DFT results

* m-hafnium dioxide, F interstitial next to the H interstitial (F_i–H_i), charge +1, spin 1/2, about C1 symmetry, nucleus: Hf with 7 O at 2.05 to 2.32 Å and 1 F at 2.22 Å, 2.21 Å from the atom with the most spin: DD-PBE0 on HSE06 geometries Voronoi spin population of the atom -0.003 electrons
* diamond cubic Si (Fd-3m), interstitial N next to interstitial O, charge 0, spin 1/2, about Cs symmetry, nucleus: Si with 4 Si at 2.36 to 2.43 Å, 5.63 Å from the atom with the most spin: DD-PBE0 on HSE06 geometries (remark: this charge is never the stable one) Voronoi spin population of the atom 0.051 electrons
* 4H-silicon carbide (P6_3mc), Si on the C site next to a C monovacancy (Si_C–V_C), 4H polytype, charge -1, spin 1/2, on the quasi-cubic site of C and the quasi-cubic site of C, about C1 symmetry, nucleus: Si with 3 C at 1.90 to 1.96 Å, 2.89 Å from the atom with the most spin: DFT-HSE06 Voronoi spin population of the atom 0.193 electrons, s-projected spin magnetization within the atom's PAW sphere 0.033 electrons, integrated p spin density inside the atomic PAW sphere 0.060 electrons, atomic d spin population ρ_d (PAW sphere) 0.003 electrons